Simulation summary

Formula & Symmetry & Case & Functional & Remark & Result \\
\hline
Al2BPAs2 & P3m1 & - & DFT (PBEsol) & - & elastic stiffness c13 47.75 GPa; elastic stiffness c33 210.5 GPa; elastic stiffness c44 40.06 GPa; νH 0.272; empirical-model Hv 6.936 GPa; isotropic aggregate VP 6.394 km s⁻¹ \\
Pt5PbSi & P4/mmm & - & TM & - & mean density of states in a window of roughly ±0.4 eV centred on EF 0.227 states/eV per atom \\
α-quartz SiO2 & P3221 & Na_Si, doped with 5.56% sodium & DFT (r2SCAN) & doubtful: the cell's symmetry or starting geometry may have kept it from a lower structure & lattice parameter a 4.946 Å; cell parameter along the c axis 5.512 Å; doped-site bond distance d_avg, averaged over the 4 nearest neighbours 2.123 Å; ΔV/V (per-atom volumes) 3.514 % \\
GdVO4 & I41/a & - & BEEF-vdW & - & net spin moment 1.17 μB/atom \\